DFT results

## reaction RuH* + H* → Ru* + H2* on Ru/Si-terminated CsCl-type RuSi(110)
r2SCAN+rVV10//rev-vdW-DF2 results
remark: this method puts whole depositions too far uphill
ΔE<sub>rxn</sub> (species adsorbed separately): 0.15 eV

## α-cristobalite SiO<sub>2</sub>(101) terminated by 4.9 non-geminal single silanol groups per nm², reaction O-AlMe(OiPr)* + NH3 → O-Al(NH2)(OiPr)* + CH4 (co-reactant's ligand exchange; following O-H* + AlMe2(OiPr) → O-AlMe(OiPr)* + CH4; the grafted Al is bonded to one O and one OH of the surface), 1.63 nm² surface cell
HSE06-D3(BJ)//r2SCAN+rVV10 results
remark: not checked against measurements
reactant adsorption energy (negative if bound): -0.89 eV
reaction energy after desorption of the gaseous product, relative to the separated reactants: -0.67 eV
overall reaction energy at the best site found, separated reactants to separated products: -0.86 eV
energy change from separated reactants to products still adsorbed on the surface: -0.84 eV
desorption energy of the gaseous product: 0.17 eV

## gas-phase protolysis Ir(EtCp)(chd) + HI → Ir(chd)I + EtCpH, EtCpH: 1-ethylcyclopentadiene, chd: 1,3-cyclohexadiene
ωB97X-D3(BJ) results
length of the first reactant's iridium–carbon bond undergoing reaction: 2.19 Å
BO_Mayer(Ir–C) of the reacting bond in reactant 1: 2.12
Hirshfeld charge of Ir in the first reactant: 0.15 e
length of the hydrogen–iodine bond that reacts in the second reactant: 1.61 Å
Mayer bond order of the reacting H-I bond in the second reactant: 0.99

## polar orthorhombic ZrO<sub>2</sub> (space group 29) with a cation-site Ti fraction of 12.5%, cell relaxed to zero stress, single Zr<sub>28</sub>Ti<sub>4</sub>O<sub>64</sub> SQS, all units switched together via the tetragonal structure
r2SCAN+rVV10 results
average relative displacement of anions and cations on polarization reversal: 0.550 Å
average dynamical charge per anion along the switching path: -1.97 e

## gaseous MoCl4(NCMe)2⁺, doublet, cation of: bis(acetonitrile)tetrachloromolybdenum
ωB97X-D3(BJ) results
Hirshfeld spin population on each acetonitrile ligand: 0.02

## silicon at a Σ5 coincidence-site-lattice symmetric tilt boundary in fcc Rh, (310) plane and [001] tilt axis, on Rh sites, solute coverage 1.09 atoms/nm²
r2SCAN + Landauer transport results
remark: this method missed its lab check on pure metals' clean boundaries; may not be converged
added area-specific resistance vs. the undoped boundary: 0.010 fΩ m²
resistance–area product (RA): 0.535 fΩ m²
average probability of electron reflection: 55.8 %
area-normalized Landauer conductance: 1.044 ×10¹⁵ S/m²

## ZrO<sub>2</sub>(-111) (monoclinic, hydroxylated, bridging OH at 4.5 nm⁻²), N atom (in C4H13N2OZr; bonded to 2 C and Zr, and to Zr of the surface) of the adsorbed product of the step O-Zr(NMe2)3* + H2O → O-Zr(NMe2)2(OH)* + HNMe2 (earlier: Zr(NMe2)4 binds at O-H and loses NMe2 as HNMe2), 0.75 nm⁻² coverage
r2SCAN ΔSCF on r2SCAN+rVV10 geometries results
remark: not checked against measurements; the product may have lower forms
ΔE<sub>b</sub>(N 1s) vs. gas-phase Zr[N(CH3)2]4 (N bonded to 2 C and Zr): -0.25 eV
nitrogen 1s binding-energy shift due to initial-state effects, relative to N bonded to 2 C and Zr in an isolated TDMAZr molecule: 0.75 eV
final-state (screening) part of the N 1s shift (relative to N bonded to 2 C and Zr in gaseous Zr(NMe2)4): -1.00 eV

## PSG with a 1:8 P:Si atomic ratio (modeled as Si<sub>32</sub>P<sub>4</sub>O<sub>74</sub>), reaction Si-O + HCl → Si-Cl + H-O of one molecule with one Si-O bond, in the reactant complex for cleavage of one typical Si–O bond (length 1.63 Å, Si–O–Si angle 156°, Si center bound to 4 O, departing O to 2 Si)
r2SCAN+rVV10 results
remark: the glass is a bond-switching model
net atomic charge on the attacked Si (Bader): 3.27 e
QTAIM charge of the leaving O atom: -1.64 e
AIM charge on the chlorine atom from the reactant molecule: -0.35 e
QTAIM charge of the transferred H atom: 0.34 e

## gas-phase dissociative electron attachment e⁻ + Hf(iPr)(OMe)3 → Hf(OMe)3⁻ + iPr
ωB97M-V//ωB97X-D3(BJ) results
remark: not checked against measurements
minimum energy thermochemically required for the reaction at 0 K: 2.66 eV

## wurtzite Al0.75Sc0.25N with Hf on 8.33% of the cation sites and C on 8.33% of the anion sites, stress-free, one quasi-random Al32Sc12Hf4C4N44 cell
r2SCAN+rVV10 results
remark: this method missed its lab check
electromechanical coupling factor kt²: 17.4 %

## α-Al<sub>2</sub>O<sub>3</sub>(0001) surface without adsorbates, band of the C-H stretch of CH3 bonded to Si (one mode per cell) at the reacting site after the step SiMe3(NMe2) → SiMe3* + NMe2*, cell area 1.4 nm²
DFT (PBEsol) results
remark: such values missed their lab check in r2SCAN+rVV10; the product may have lower forms
harmonic frequency ω: 3044 cm⁻¹

## amorphous indium gallium oxide with an atomic In:Ga ratio of 3:1, O atom (bonded to 4 In at 2.09 to 2.39 Å), quenched structure 1, no defects
r2SCAN with semicore states results
remark: such values missed their lab check; a learned potential made the glass
C_Q (e²qQ/h) of ¹⁷O: 3.03 MHz